Calculated properties

cubic Y2O3, substitutional Sn on the Y site (site 1 of 2), sublattice concentration 1/16 | HSE (remark: doubtful: it includes the strain energy of another functional's geometry) | ΔE_sub 7.1 eV
Ti4Bi2O11 (P-1), substitutional P on the O site (site 5 of 6), sublattice concentration 1/22 | mBEEF (remark: doubtful: it includes the strain energy of another functional's geometry) | ΔE_sub 7.0 eV